Simulation summary

| formula | space group | system | method | strain energy [meV per atom] | stress along the uniaxial loading direction (positive for tension) [GPa] |
|---|---|---|---|---|---|
| SiO2 (silica) | Pna2_1 | +1.2% uniaxial strain along [010] | DFT (PBEsol) | 0.078 | 0.561 |
| MnFePt6 | P4/mmm | +0.5% uniaxial strain along [110] | PET-OMat-S (machine-learned potential) | 0.237 | 1.003 |